First-principles data

compound & theory & remark & diffusion barrier of the S interstitial or interstitialcy along [001] [eV] & diffusion barrier of the S interstitial or interstitialcy along [2$\bar{3}$0] [eV] \\
\hline
S diffusion along the Σ13 (320)[001] symmetric tilt grain boundary in fcc Cu & DFT-PBEsol & the same calculation in r2SCAN missed its lab check; may depend on the cell's width & 1.05 & 1.41 \\